First-principles data

Q: What does RPBE give for trigonal CuReS2Se2 (space group P3m1)?
A: The density of states within about 0.2 eV of the Fermi level is 0.858 states/eV per atom.

Q: What does r2SCAN give for a sheet of MoReTe4?
A: The density of states within about 0.2 eV of the Fermi level is 0.326 states/eV per atom.